Computed values

ferroelectric lithium metaniobate, +2% biaxial strain in the (0001) plane by LC-ωPBE → computed smallest direct gap 10.52 eV; vs experiment: unstrained LiNbO3 (R3c): smallest direct gap = 3.9 eV (single crystal, 298 K, direct transition)
Al2SSe2 in Cm by PBEsol on HSE06 bands + SOC → electron mobility at 300 K (mean over directions) 120.5 cm²/(V s), hole mobility at 300 K (mean over directions) 20.41 cm²/(V s)
InCuHgSiS4 in I-4 by r²SCAN → volume 21.6 Å³/atom
NbVRu in I4mm by r²SCAN → density 9.095 g/cm³, mean distance to the nearest neighbour 2.657 Å, lattice constant a 3.084 Å, lattice constant c 9.404 Å, mean distance from the V site to its 14 nearest neighbours 2.857 Å